CuRb<sub>3</sub>Se<sub>2</sub> (R-3c, rhombohedral); r2SCAN+rVV10 shifted to the HSE06 gap; refractive index in the long-wavelength limit 1.88; high-frequency dielectric constant 3.54; refractive index n (λ = 589 nm) 1.97; long-wavelength birefringence 0.169; optical anisotropy Δn (589 nm) 0.204; Abbe value 14
BiAc<sub>2</sub>K<sub>3</sub>O<sub>6</sub> (C2/m, monoclinic); r2SCAN shifted to the HSE06 gap; refractive index in the long-wavelength limit 1.98; high-frequency dielectric constant 3.92; refractive index n (λ = 589 nm) 2.04; long-wavelength birefringence 0.121; optical anisotropy Δn (589 nm) 0.135; Abbe value 23
HoPr<sub>2</sub>Na<sub>3</sub>Se<sub>6</sub> (C2/m, monoclinic); r2SCAN+rVV10 shifted to the HSE06 gap; refractive index in the long-wavelength limit 2.39; high-frequency dielectric constant 5.70; refractive index n (λ = 589 nm) 2.56; long-wavelength birefringence 0.138; optical anisotropy Δn (589 nm) 0.188; energy at which direct absorption first reaches 1 per micrometre 3.32 eV
AgCuAl2O4 (P-6m2); r2SCAN shifted to the HSE06 gap; refractive index in the long-wavelength limit 2.17; high-frequency dielectric constant 4.69; refractive index n (λ = 589 nm) 2.26; long-wavelength birefringence 0.163; optical anisotropy Δn (589 nm) 0.213; energy at which direct absorption first reaches 1 per micrometre 3.56 eV
Bi<sub>2</sub>Sr<sub>2</sub>O<sub>5</sub> (Ima2, orthorhombic); r2SCAN shifted to the HSE06 gap; refractive index in the long-wavelength limit 2.20; high-frequency dielectric constant 4.82; refractive index n (λ = 589 nm) 2.31; long-wavelength birefringence 0.043; optical anisotropy Δn (589 nm) 0.059; Abbe value 12
C<sub>20</sub>H<sub>22</sub>CdN<sub>8</sub>O<sub>6</sub> (P-1, triclinic); r2SCAN+rVV10 shifted to the HSE06 gap; refractive index in the long-wavelength limit 1.87; high-frequency dielectric constant 3.50; refractive index n (λ = 589 nm) 2.03; long-wavelength birefringence 0.680; optical anisotropy Δn (589 nm) 1.006; energy at which direct absorption first reaches 1 per micrometre 2.91 eV
PuHgCuO<sub>5</sub> (C2/c, monoclinic); r2SCAN shifted to the HSE06 gap; refractive index in the long-wavelength limit 2.33; high-frequency dielectric constant 5.45; refractive index n (λ = 589 nm) 2.60; long-wavelength birefringence 0.280; optical anisotropy Δn (589 nm) 0.383; energy at which direct absorption first reaches 1 per micrometre 2.40 eV
NpHBr<sub>6</sub> (C2/m, monoclinic); r2SCAN+rVV10 shifted to the HSE06 gap; refractive index in the long-wavelength limit 2.16; high-frequency dielectric constant 4.66; refractive index n (λ = 589 nm) 2.46; long-wavelength birefringence 0.397; optical anisotropy Δn (589 nm) 1.033; energy at which direct absorption first reaches 1 per micrometre 1.79 eV
MgSeO<sub>4</sub> (magnesium selenate) (Pnma, orthorhombic); r2SCAN shifted to the HSE06 gap; refractive index in the long-wavelength limit 1.69; high-frequency dielectric constant 2.87; refractive index n (λ = 589 nm) 1.71; long-wavelength birefringence 0.026; optical anisotropy Δn (589 nm) 0.026; Abbe value 56
Cr4OF11 (P1); r2SCAN+U shifted to the HSE06 gap; refractive index in the long-wavelength limit 1.74; high-frequency dielectric constant 3.03; refractive index n (λ = 589 nm) 1.81; long-wavelength birefringence 0.296; optical anisotropy Δn (589 nm) 0.416; energy at which direct absorption first reaches 1 per micrometre 2.75 eV
WTl<sub>4</sub>O<sub>5</sub> (I4/m, tetragonal); r2SCAN shifted to the HSE06 gap; refractive index in the long-wavelength limit 2.65; high-frequency dielectric constant 7.01; refractive index n (λ = 589 nm) 2.89; long-wavelength birefringence 0.004; optical anisotropy Δn (589 nm) 0.022; energy at which direct absorption first reaches 1 per micrometre 2.79 eV
CoMn3O8 (R-3m); r2SCAN+U shifted to the HSE06 gap; refractive index in the long-wavelength limit 2.56; high-frequency dielectric constant 6.58; refractive index n (λ = 589 nm) 2.79; long-wavelength birefringence 0.073; optical anisotropy Δn (589 nm) 0.148; energy at which direct absorption first reaches 1 per micrometre 2.70 eV
NpPa<sub>2</sub>Rb<sub>2</sub>Se<sub>6</sub> (C2/m, monoclinic); r2SCAN+rVV10 shifted to the HSE06 gap; refractive index in the long-wavelength limit 3.10; high-frequency dielectric constant 9.58; refractive index n (λ = 589 nm) 2.52; long-wavelength birefringence 1.317; optical anisotropy Δn (589 nm) 0.513; energy at which direct absorption first reaches 1 per micrometre 0.38 eV
IrGd<sub>2</sub>Ba<sub>3</sub>O<sub>9</sub> (P-3m1, trigonal); r2SCAN shifted to the HSE06 gap; refractive index in the long-wavelength limit 2.30; high-frequency dielectric constant 5.29; refractive index n (λ = 589 nm) 2.43; long-wavelength birefringence 0.021; optical anisotropy Δn (589 nm) 0.082; energy at which direct absorption first reaches 1 per micrometre 1.82 eV
C<sub>16</sub>H<sub>14</sub>Cl<sub>2</sub>CuN<sub>4</sub>S<sub>2</sub> (P2<sub>1</sub>/c, monoclinic); r2SCAN+rVV10 shifted to the HSE06 gap; refractive index in the long-wavelength limit 1.84; high-frequency dielectric constant 3.40; refractive index n (λ = 589 nm) 1.90; long-wavelength birefringence 0.155; optical anisotropy Δn (589 nm) 0.172; Abbe value 21
SnSc<sub>2</sub>NiO<sub>6</sub> (R3, rhombohedral); r2SCAN+U shifted to the HSE06 gap; refractive index in the long-wavelength limit 2.01; high-frequency dielectric constant 4.04; refractive index n (λ = 589 nm) 2.05; long-wavelength birefringence 0.042; optical anisotropy Δn (589 nm) 0.044; Abbe value 35